DFT results

Crystal; Symmetry; Case; Functional; Remark; Result
ZrSi2CGe2; Imm2, orthorhombic; biaxial ε∥ = +3%, (100) plane; HSE06; -; density of states N(E) averaged over approximately EF ± 0.2 eV 0.237 states/eV per atom
LaCo2Ag; P4/mmm, tetragonal; -; r2SCAN+SOC; -; "density of states N(E) averaged over approximately EF ± 0.2 eV 0.652 states/eV per atom; largest single-site spin moment (m_max) 1.059 Bohr magnetons; maximum absolute local orbital moment 0.062 Bohr magnetons"
ZrGe5O3; P31m, trigonal; -; PBEsol; -; density of states N(E) averaged over approximately EF ± 0.2 eV 0.489 states/eV per atom
SrCaPt3Zn; R3m, rhombohedral; uniaxial [1-100] strain of +1.5%; BEEF-vdW; -; "density of states N(E) averaged over approximately EF ± 0.2 eV 0.321 states/eV per atom; strain energy 1.742 meV atom⁻¹; uniaxial stress σ (positive in tension) 1.846 GPa"
CuInSb; P3m1, trigonal; -; r2SCAN; -; "density of states N(E) averaged over approximately EF ± 0.2 eV 0.403 states/eV per atom; Fermi velocity averaged over the Fermi surface 10.71 10⁵ m/s; direction-averaged Drude plasma frequency 7.591 eV; in-plane Drude plasma frequency 7.373 eV; unscreened plasma frequency along c 8.009 eV; bulk resistivity × MFP, directional mean 9.706 10⁻¹⁶ Ω m²"
Nb2C; Pnnm; -; r2SCAN+D3(BJ)+SOC; -; density of states N(E) averaged over approximately EF ± 0.2 eV 0.391 states/eV per atom
VAu2; I4/mmm; -; WC; not the ground state; "density of states N(E) averaged over approximately EF ± 0.2 eV 1.217 states/eV per atom; Fermi velocity averaged over the Fermi surface 2.009 10⁵ m/s; near-EF spin polarization 73.59 %; largest single-site spin moment (m_max) 1.692 Bohr magnetons"
La4Ag2O; I4/mmm; on the lattice of La4Cu2O; HSE12s; -; density of states N(E) averaged over approximately EF ± 0.2 eV 0.569 states/eV per atom
YbHgSn; P6_3mc, hexagonal; biaxial ε∥ = +2%, (0001) plane; r2SCAN+SOC; doubtful; density of states N(E) averaged over approximately EF ± 0.2 eV 3.479 states/eV per atom
YAgZnAl2; I4mm, tetragonal; constrained to the YCuZnAl2 lattice; r2SCAN; -; density of states N(E) averaged over approximately EF ± 0.2 eV 0.343 states/eV per atom
Nb3FeRh2; P4/mmm, tetragonal; -; WC; -; "density of states N(E) averaged over approximately EF ± 0.2 eV 1.053 states/eV per atom; largest single-site spin moment (m_max) 0.000 Bohr magnetons"
BaWF6; Fm-3m, cubic; +2% strain along [001], no Poisson relaxation; r2SCAN; doubtful: the average over energy may be far from the value at the Fermi level itself, and can even change the other way; density of states N(E) averaged over approximately EF ± 0.2 eV 1.974 states/eV per atom
SrNiAuCd; R3m, rhombohedral; biaxial ε∥ = +3%, (11-20) plane; LDA; -; "density of states N(E) averaged over approximately EF ± 0.2 eV 0.471 states/eV per atom; Fermi velocity averaged over the Fermi surface 5.261 10⁵ m/s; average in-plane stress (σxx + σyy)/2 (tensile > 0) 2.268 GPa"
TaNb5; Cmmm, orthorhombic; constrained to the TaMo5 lattice; rev-vdW-DF2; -; density of states N(E) averaged over approximately EF ± 0.2 eV 1.261 states/eV per atom
Zr2Ti2GeSi; P4mm, tetragonal; biaxial ε∥ = -1%, (001) plane; LAK; -; "density of states N(E) averaged over approximately EF ± 0.2 eV 0.818 states/eV per atom; strain energy 3.336 meV atom⁻¹; average in-plane stress (σxx + σyy)/2 (tensile > 0) -2.853 GPa"
Cu3AsS4; P-43m, cubic; +2.4% biaxial (001) strain at constant perpendicular cell length; PBEsol; -; "density of states N(E) averaged over approximately EF ± 0.2 eV 0.383 states/eV per atom; strain energy 10.97 meV atom⁻¹; average in-plane stress (σxx + σyy)/2 (tensile > 0) 3.919 GPa"
MoAl5; P-62m; -; PBEsol; -; "density of states N(E) averaged over approximately EF ± 0.2 eV 0.586 states/eV per atom; G_VRH 52.16 GPa; E_VRH 136.7 GPa; second-order elastic constant C11 212.1 GPa; second-order elastic constant C12 82.64 GPa; second-order elastic constant C13 79.62 GPa"
Mo2CSi; Pmm2, orthorhombic; -; PBEsol; -; "density of states N(E) averaged over approximately EF ± 0.2 eV 0.483 states/eV per atom; Fermi velocity averaged over the Fermi surface 4.051 10⁵ m/s; G_VRH 91.44 GPa; E_VRH 244.4 GPa; direction-averaged Drude plasma frequency 4.449 eV; bulk resistivity × MFP, directional mean 12.03 10⁻¹⁶ Ω m²"
Ba2AuCuP2; P-6m2, hexagonal; -; vdW-DF-cx; -; density of states N(E) averaged over approximately EF ± 0.2 eV 0.160 states/eV per atom
HfTaNbMo3; Cmm2, orthorhombic; constrained to the TiTaNbMo3 lattice; PBEsol; -; "density of states N(E) averaged over approximately EF ± 0.2 eV 0.841 states/eV per atom; direction-averaged Drude plasma frequency 7.548 eV; bulk resistivity × MFP, directional mean 6.231 10⁻¹⁶ Ω m²"
Y2La2ON3; Pm, monoclinic; -; HSE06; -; "density of states N(E) averaged over approximately EF ± 0.2 eV 0.164 states/eV per atom; G_VRH 93.48 GPa; E_VRH 232.2 GPa; Poisson's ratio (Voigt–Reuss–Hill average) 0.242; longitudinal sound speed in the polycrystalline material 6.426 km s⁻¹; polycrystalline shear wave velocity 3.749 km s⁻¹"
LaYC4; Cmmm, orthorhombic; -; PBEsol; -; density of states N(E) averaged over approximately EF ± 0.2 eV 0.297 states/eV per atom
HfNi6Al; P4/mmm; on the lattice of HfNi6Sn; r2SCAN+SOC; -; density of states N(E) averaged over approximately EF ± 0.2 eV 0.791 states/eV per atom
Fe4Ni5; I4/mmm, tetragonal; -; HSE06; doubtful: it relaxed to a cell whose proportions differ from the given one's by over 8%; "density of states N(E) averaged over approximately EF ± 0.2 eV 0.245 states/eV per atom; near-EF spin polarization -7.89 %; largest single-site spin moment (m_max) 3.430 Bohr magnetons"
MgCu4S3Te2; R3m, rhombohedral; -; AM05; -; density of states N(E) averaged over approximately EF ± 0.2 eV 0.752 states/eV per atom
FeSi-type PdAl; -; -; HSEsol; -; density of states N(E) averaged over approximately EF ± 0.2 eV 0.205 states/eV per atom
La2GaNiB2N2; P-4m2, tetragonal; -; HISS+SOC; -; density of states N(E) averaged over approximately EF ± 0.2 eV 0.237 states/eV per atom
La2InAl; P4/mmm, tetragonal; -; HSE06; -; "density of states N(E) averaged over approximately EF ± 0.2 eV 0.311 states/eV per atom; Fermi velocity averaged over the Fermi surface 5.092 10⁵ m/s; G_VRH 29.88 GPa; E_VRH 75.37 GPa; second-order elastic constant C11 71.87 GPa; second-order elastic constant C12 43.20 GPa"
Cu3Au-type Pt3Cd; -; -; r2SCAN; -; density of states N(E) averaged over approximately EF ± 0.2 eV 0.940 states/eV per atom
CuZnSn2O6; R3, rhombohedral; -; LDA; -; "density of states N(E) averaged over approximately EF ± 0.2 eV 0.402 states/eV per atom; near-EF spin polarization -99.93 %; largest single-site spin moment (m_max) 0.617 Bohr magnetons"
ZrSi2; Cmcm; -1.5% uniaxial strain along [100]; MS-B86bl; -; "density of states N(E) averaged over approximately EF ± 0.2 eV 0.224 states/eV per atom; strain energy 2.437 meV atom⁻¹; uniaxial stress σ (positive in tension) -3.053 GPa"
V2GeSi3; Amm2, orthorhombic; constrained to the W2GeSi3 lattice; r2SCAN; -; "density of states N(E) averaged over approximately EF ± 0.2 eV 0.428 states/eV per atom; direction-averaged Drude plasma frequency 4.722 eV; bulk resistivity × MFP, directional mean 12.22 10⁻¹⁶ Ω m²"